Calculated properties

ωB97M-V//ωB97X-D3(BJ) predicts that gaseous InCl(NH2)⁺ (cation of: amidochloroindium) has a 2S+1 (ground state) of 1. ωB97M-V//ωB97X-D3(BJ) gives gaseous Mo(C2H4)⁺ (cation of: (ethylene)molybdenum) a 2S+1 (ground state) of 6. ωB97M-V//PBE0-D3(BJ) predicts that gaseous W(PF3)6 has a ground-state 2S+1 of 1. ωB97M-V//PBE0-D3(BJ) predicts that gaseous Ru(C5Me5)2 has a ground-state 2S+1 of 1.